Q: What does DFT (r2SCAN) give for a Ga atom (bonded to 5 O at 1.86 to 2.00 Å) in a-In–Ga–Zn–O with cation ratio In:Ga:Zn = 1:4:1 (pristine structure from quench run 3) (remark: such values missed their lab check; a learned potential made the glass)?
A: The quadrupole interaction constant C_Q of the ⁷¹Ga nucleus is 10.8 MHz and the η_Q is 0.49.

Task: estimate the LAK on r2SCAN geometries result for a Ga atom (bonded to 5 O; to 4 O without the defect; 2.60 Å from the defect) at interstitial H (charge +1; as a hydroxyl; nearest metals Ga at 2.3 Å, Ga at 2.6 Å, Ga at 2.7 Å, Ga at 3.1 Å and Ga at 3.3 Å) in amorphous Ga-Zn oxide (Ga:Zn = 2:1) (remark: such values missed their lab check; a learned potential made the glass; includes a lasting rearrangement of the glass).
Answer: quadrupole interaction constant C_Q of the ⁷¹Ga nucleus -23.9 MHz

Q: What does DFT (r2SCAN) give for a Ga atom (bonded to 5 O; 3.93 Å from the defect) at an O vacancy holding two H (charge 0; as two H on metals; the missing O was bonded to 2 Ga and 1 Zn; nearest metals Zn at 1.7 Å, Ga at 1.9 Å, Ga at 2.1 Å, Ga at 3.1 Å and Zn at 3.3 Å) in amorphous In-Ga-Zn oxide (In:Ga:Zn = 1:2:1) (remark: such values missed their lab check; a learned potential made the glass)?
A: The quadrupole interaction constant C_Q of the ⁷¹Ga nucleus is 10.3 MHz and the η_Q is 0.71.

Task: estimate the HSE06 on r2SCAN geometries result for a Ga atom (bonded to 5 O; 3.63 Å from the defect) at an O vacancy with one H 3.5 Å away (charge -1; as H on metal; the missing O was bonded to 1 In and 3 Zn; the metals nearest to the vacant site are In at 1.6 Å, In at 1.8 Å, Zn at 2.0 Å, Zn at 3.6 Å and In at 3.9 Å) in amorphous phase of InGaZnO4 (270 K/ps quench) (remark: such values missed their lab check; a learned potential made the glass; metals trap two of the electrons, and in HSE06 such forms are almost never as stable as charge +1; includes a lasting rearrangement of the glass).
Answer: quadrupole interaction constant C_Q of the ⁷¹Ga nucleus 16.7 MHz